PET-MAD-S 1.6 (machine-learned potential) gives PtCoO2 in R-3m (+2.4% equibiaxial strain in (0001)) (remark: without LO-TO splitting) a top optical phonon of 703 cm-1. Measurements on unstrained PtCoO2 (delafossite, R-3m) find a highest zone-centre phonon of 728 cm⁻¹ (A1g, highest of Raman-active modes only, Raman scattering).
GGA-PBEsol gives LaCrSi2 in Cmcm (remark: not the ground state) a bulk modulus of 107 GPa.
revTPSS predicts that AgSbS in C2/m (pressurized to 4.5 GPa) has a volume of 21.1 Å³/atom.
GGA-PBEsol predicts that tetragonal silver indium disulfide (ε = +2% along [100], all other strain components zero) has a lowest optical phonon at the zone centre (negative if imaginary) of 36.15 cm⁻¹.
PBEsol+U gives LaScPt2Zn in F222 a calculated band gap of 0.00 eV.
HSE06 predicts that TaNbZnNi in P4mm has a calculated band gap of 0.00 eV.
HSE06 gives Ag4Zn2Al in Cmmm a volume of 17.5 Å³/atom.
vdW-DF gives Na2CaPbBr6 in R3 (remark: without LO-TO splitting) a top optical phonon of 174 cm-1.
rMS-RPBEl gives Ta2Ru in I4/mmm a density of states within about 0.2 eV of the Fermi level of 0.886 states/eV per atom and a mean Fermi velocity of 3.859 10⁵ m/s.
GGA-PBEsol gives V2Ni3 in I4/mmm a bulk modulus of 229 GPa.
HSE12s+SOC gives LaZrCo2Si2 in P-3m1 a volume of 18.4 Å³/atom.
r²SCAN gives Al4Sb3As in Pm-3m a highest zone-centre vibration of the computed cell of 233.2 cm⁻¹.
MACE-MPA-0 (machine-learned potential) gives Sc2NbVSi2 in P-4m2 a highest zone-centre vibration of the computed cell of 321.4 cm⁻¹ and an energy of mixing from ScNbSi and ScVSi in the P4/nmm structure of -12.14 meV/atom.
HSE06 predicts that CuCd2GaSe4 in I-42m has a volume of 25.5 Å³/atom.
GGA-PBEsol predicts that ErIrSi3 in I4mm has an energy of formation of -0.83 eV/atom.
LDA gives ordered In0.25Al0.25Ga0.5Sb in Amm2 a transverse speed of sound in a polycrystal of 2.337 km/s and an elastic Debye temperature of 250.7 K.